Task: estimate the r²SCAN result for Cs2GeCl3Br (I4mm).
Answer: volume per atom 35.3 Å^3/atom

Task: estimate the SCAN0 result for Sr2TeSe (P4/mmm).
Answer: calculated band gap 2.45 eV

Measurements on KCl (Fm-3m) find a band gap of 8.4 eV (rocksalt).
Task: estimate the r²SCAN result for rock-salt KCl.
Answer: calculated band gap 5.83 eV

Task: estimate the WC result for Al5InP3Sb3 (P3m1).
Answer: D(E) averaged from about 0.4 eV below to about 0.4 eV above EF 0.076 states/eV per atom

Task: estimate the HSE result for C8H6CrO4 (P-1).
Answer: calculated band gap 4.13 eV

Task: estimate the r²SCAN result for Cs2Ba2PAs (P4mm).
Answer: stiffness matrix element C33 29.22 GPa, stiffness matrix element C44 2.31 GPa and Poisson's ratio (Voigt–Reuss–Hill average) 0.343

Q: What does HSE give for Cu2InLaCa2Se6 (Pm)?
A: The density ρ is 5.238 g/cm³, the mean nearest-neighbour distance is 2.688 Å, the lattice parameter along the a axis is 8.466 Å, the lattice constant b is 4.049 Å, the length of lattice vector c is 8.837 Å and the angle β between the conventional lattice vectors a and c is 102.0 deg.

Q: What does MACE-MPA-0 (machine-learned potential) give for Sn2Sc2Ba2O (I4/mmm)?
A: The formation enthalpy is -1.37 eV/atom.

Q: What does DFT-LDA give for AgMnS2 (P63/mmc) (remark: doubtful: it includes the strain energy of another functional's geometry)?
A: The formation enthalpy is -0.47 eV/atom.

Task: estimate the PET-OMat-S (machine-learned potential) result for HgFe8 (I4/mmm).
Answer: volume per atom 12.7 Å^3/atom

Q: What does GGA-PBEsol give for monoclinic BaBiO3 (C2/m)?
A: The formation enthalpy is -1.94 eV/atom.

Q: What does r²SCAN give for GaInSc5N7 (R3m)?
A: The lattice parameter along the a axis is 3.184 Å, the length of lattice vector c is 54.28 Å, the density ρ is 5.303 g/cm³ and the mean nearest-neighbour distance is 2.236 Å.